* MgCu4Ag (F-43m): r2SCAN meta-GGA colour CIELAB (L*) 87, colour CIELAB (a*) 4, colour CIELAB (b*) 10, colour CIELAB (C*) 10
* CaLaAuIn intermetallic (F-43m): r2SCAN meta-GGA colour CIELAB (L*) 83, colour CIELAB (a*) -4, colour CIELAB (b*) 4, colour CIELAB (C*) 6
* Y8GeSi3Te4 (R-3m): r²SCAN+rVV10 colour CIELAB (L*) 66, colour CIELAB (a*) 2, colour CIELAB (b*) 3, colour CIELAB (C*) 4
* Hf3Cu6Ga5 intermetallic (Immm): r2SCAN meta-GGA colour CIELAB (L*) 76, colour CIELAB (a*) -1, colour CIELAB (b*) 6, colour CIELAB (C*) 7
* YScAg4 intermetallic (P4/mmm): r2SCAN meta-GGA colour CIELAB (L*) 77, colour CIELAB (a*) -5, colour CIELAB (b*) 6, colour CIELAB (C*) 8
* Pt9In2Ga intermetallic (P4/mmm): r2SCAN meta-GGA colour CIELAB (L*) 85, colour CIELAB (a*) -5, colour CIELAB (b*) 3, colour CIELAB (C*) 6
* NiGaAl intermetallic (Pnma): r2SCAN meta-GGA colour CIELAB (L*) 74, colour CIELAB (a*) 2, colour CIELAB (b*) 6, colour CIELAB (C*) 6
* C14 Laves phase ScTc2 (P63/mmc): r2SCAN meta-GGA colour CIELAB (L*) 84, colour CIELAB (a*) 2, colour CIELAB (b*) 5, colour CIELAB (C*) 5
* Pt2Zn intermetallic (Pnma): r2SCAN meta-GGA colour CIELAB (L*) 85, colour CIELAB (a*) -1, colour CIELAB (b*) 5, colour CIELAB (C*) 5
* Ag4In2Ga intermetallic (P3m1): r2SCAN meta-GGA colour CIELAB (L*) 90, colour CIELAB (a*) 2, colour CIELAB (b*) -1, colour CIELAB (C*) 2
* ScRhGa5 intermetallic (P4/mmm): r2SCAN meta-GGA colour CIELAB (L*) 81, colour CIELAB (a*) -2, colour CIELAB (b*) 4, colour CIELAB (C*) 5
* CaY4Te5 (calcium yttrium telluride) (I4/m): r²SCAN+rVV10 colour CIELAB (L*) 44, colour CIELAB (a*) 25, colour CIELAB (b*) 1, colour CIELAB (C*) 25